Simulation summary

Zn8SeTe7 [Pmm2] (+2.4% shear strain between [100] and [001]) was studied in PET-OMat-S (machine-learned potential), where its energy relative to the unstrained cell equals 1.493 meV/atom and its shear stress equals 0.695 GPa.
zinc-blende cadmium(II) selenide [F-43m] (+2.25% uniaxial strain along [111]) was studied in Stillinger-Weber (force field), where its energy relative to the unstrained cell equals 3.791 meV/atom and its uniaxial stress, positive in tension equals 1.955 GPa.
MoWO6 [P4mm] (-0.8% uniaxial strain along [110]) was studied in SevenNet-l3i5 (machine-learned potential), where its energy relative to the unstrained cell equals 1.252 meV/atom and its uniaxial stress, positive in tension equals -3.457 GPa.
HfSiO4 (hafnium orthosilicate) [F-43m] (+1.2% uniaxial strain along [110]) was studied in DFT-r2SCAN, where its energy relative to the unstrained cell equals 0.700 meV/atom and its uniaxial stress, positive in tension equals 0.819 GPa.
Co1 Sc5 [C2/m] (-1% biaxial strain in the (001) plane) was studied in PET-OMat-S (machine-learned potential), where its energy relative to the unstrained cell equals 1.567 meV/atom and its mean in-plane stress, positive in tension equals -1.179 GPa.
Within rev-vdW-DF2, Ga2TeS [P-3m1] (-0.8% uniaxial strain along [1-100]) is found to have an energy relative to the unstrained cell of 0.350 meV/atom and a uniaxial stress, positive in tension of -0.537 GPa.
Al1 Hf1 Ni1 [P-62m] (-2.4% uniaxial strain along [1-100]) was studied in DFT-r2SCAN (remark: doubtful), where its energy relative to the unstrained cell equals 2.466 meV/atom.
Within MACE-MPA-0 (machine-learned potential), Ag5 Bi1 O5 [C2/m] (+1.6% biaxial strain in the (001) plane) is found to have an energy relative to the unstrained cell of 1.927 meV/atom and a mean in-plane stress, positive in tension of 1.307 GPa.